| formula | space group | theory | result |
|---|---|---|---|
| NbK2SbO6 | No. 225 | HSE06 | computed direct band gap 4.09 eV; computed band gap in the presence of spin-orbit coupling 4.05 eV |
| Sr2CoUO6 | P21/c | r²SCAN+U | computed direct band gap 1.83 eV |